Simulation summary

CaMn7O12 (Im-3), F substituting for O, 4.17% F
functional: DFT-HSE06
remark: not the ground state
net magnetic moment of the simulation cell (spin only): 55 μB
maximum spin magnetic moment on a single atom: 3.614 μB